Calculated properties

Compound & Symmetry & System & Functional & Remark & Result \\
\hline
α-cristobalite SiO2(101) with 4.9 single silanols per nm² & - & C atom (bonded to 2 H, O and C; one of 4 alike) of intact adsorbed Ti(OEt)4, coverage 0.61 per nm² & r²SCAN on r²SCAN+rVV10 geometries & - & Bader charge of C (ground state) 0.46 e; Bader charge of C (with the core hole, counting its charge) -0.59 e; adsorbate's gain of Bader electrons with the core hole (which overstates the charge transfer) 0.06; range of the initial-state C 1s shifts over the like atoms (highest less lowest) 0.09 eV \\
clean (0001) surface of ruthenium & - & C atom (bonded to 3 H and C, and to Ru of the surface) of intact adsorbed acetylacetone (enol), coverage = 0.99/nm2 & r²SCAN on r²SCAN+rVV10 geometries & - & Bader charge of C (ground state) -0.08 e; Bader charge of C (with the core hole, counting its charge) -1.13 e; adsorbate's gain of Bader electrons with the core hole (which overstates the charge transfer) 0.66 \\
hydroxylated α-Al2O3(0001), with 15.3 bridging OH per nm² & - & C atom (bonded to H and 2 C; one of 5 alike) of intact adsorbed MgCp2, coverage 0.73 per nm² & r²SCAN on r²SCAN+rVV10 geometries & partly dissociated, with a bond stretched by over 18% & Bader charge of C (ground state) -0.09 e; Bader charge of C (with the core hole, counting its charge) -1.24 e; adsorbate's gain of Bader electrons with the core hole (which overstates the charge transfer) 0.12; range of the initial-state C 1s shifts over the like atoms (highest less lowest) 0.54 eV \\
H–Si(100)(2×1) with one Si–H bond per dimer atom & - & C atom (in CH3O; bonded to 3 H and O) of reacted HCHO (turned into CH3O (with H from the slab, on Si)), coverage = 0.85/nm2 & r²SCAN on r²SCAN+rVV10 geometries & other products may be lower & Bader charge of C (ground state) 0.51 e; Bader charge of C (with the core hole, counting its charge) -0.59 e; adsorbate's gain of Bader electrons with the core hole (which overstates the charge transfer) 0.18 \\
clean (110) surface of tungsten & - & C atom (in C6H5CoO; bonded to H, 2 C and Co; one of 5 alike) of reacted CoCp(CO)2 (split into C6H5CoO (on W) and CO (on W)), coverage = 0.88/nm2 & r²SCAN on r²SCAN+rVV10 geometries & other products may be lower & Bader charge of C (ground state) -0.07 e; Bader charge of C (with the core hole, counting its charge) -1.23 e; adsorbate's gain of Bader electrons with the core hole (which overstates the charge transfer) 0.82; range of the initial-state C 1s shifts over the like atoms (highest less lowest) 0.25 eV \\
distorted, bare (100) slab of cubic TaN & - & C atom (bonded to 2 H, O and C) of intact adsorbed EtOH, coverage = 0.65/nm2 & r²SCAN on r²SCAN+rVV10 geometries & the thin slab distorts; the surface is metastable, as it has a lower form; the hole is probably overscreened in this small cell & Bader charge of C (with the core hole, counting its charge) -0.62 e; adsorbate's gain of Bader electrons with the core hole (which overstates the charge transfer) 0.49 \\
Mo(110) surface with a 1/2 ML (2×1) oxygen overlayer in threefold sites & - & C atom (bonded to 2 H, C and Al; C-C 1.53 Å, C-Al 1.97 Å) of intact adsorbed AlEt3, coverage = 0.89/nm2 & r²SCAN on r²SCAN+rVV10 geometries & at best metastable, as a reacted form is lower & Bader charge of C (ground state) -0.64 e; Bader charge of C (with the core hole, counting its charge) -1.28 e; adsorbate's gain of Bader electrons with the core hole (which overstates the charge transfer) 0.38 \\
4H-SiC & P63mc & interstitial Si, 4H polytype, charge -2, on the Si site with 4 C at 1.88 to 1.89 Å, atom: C with 4 Si at 1.78 to 1.92 Å, 1.9 Å from the defect & r2SCAN & leaves out electrons in basins with no nucleus & Bader charge of C (ground state) -2.80 e; change in the Bader charge of C (from the perfect crystal) -0.07 e \\